First-principles data

| Crystal | Symmetry | Theory | Photon energy at which an insulator's DMFT absorption coefficient reaches 5 μm⁻¹ [eV] | α_DMFT(λ = 633 nm) [per μm] | DMFT-calculated reflectivity R at λ = 633 nm [%] | Paramagnetic-phase gap from DMFT optics [eV] | Solar-weighted absorptance of the 200-nm-thick insulator film from dynamical mean-field theory [%] |
|---|---|---|---|---|---|---|---|
| RaCo2(PO4)2 | P-3 | PBEsol+DMFT at 600 K with no U on the anions | 5.7 | 0.0 | 6 | 3.3 | 0.00 |